First-principles data

* BrClI2N4Zr4 (space group Fmm2, orthorhombic): HSE06+D3 alloy formation enthalpy from the Pmm2 parent compounds Zr2N2BrI and Zr2N2ClI -0.285 meV/atom